DFT results

compound	functional	remark	result
the reaction cyclo[C(CH(CH2)(CH3))CHCC(CH3)(O)CHCH]* + O* → cyclo[C(CH(CH2)2)CHCC(CH3)(O)CHCH]* + OH* on Ru(10-15)	harmonic transition-state theory on rev-vdW-DF2	this method missed its lab check on barriers	200 °C forward rate constant per site at unit coverages, log10(k/s⁻¹) -5.2; 300 °C forward rate constant per site at unit coverages, log10(k/s⁻¹) -2.1; 400 °C forward rate constant per site at unit coverages, log10(k/s⁻¹) 0.0; log10 of the reverse rate constant in s⁻¹ at 300 °C, per site at unit coverages 1.6
the reaction H2O* + Cl* → HCl* + OH* on Mo(111)	harmonic transition-state theory on RPBE//rev-vdW-DF2	freeing the products takes more than this barrier; a lower minimum lies just before the saddle; only an estimate, as no saddle converged; a reactant or product has no intact minimum	200 °C forward rate constant per site at unit coverages, log10(k/s⁻¹) 0.9; 300 °C forward rate constant per site at unit coverages, log10(k/s⁻¹) 3.1; 400 °C forward rate constant per site at unit coverages, log10(k/s⁻¹) 4.7